Calculated properties

Formula, System, Theory, Remark, Shortest adsorbate–surface Ni–Ru distance [angstrom], Maximum change in Ni–C bond length upon adsorption [angstrom], Largest change in C-C bond length on adsorption [angstrom], Maximum change in C–H bond length upon adsorption [angstrom]
"NiCp2 adsorbed on Ru(0001), with a quarter layer of O in hcp hollows (2×2)", "coverage 0.99 per nm², intact", r2SCAN+rVV10, "partly dissociated, with a bond stretched by over 18%", 2.44, 1.665, 0.067, 0.012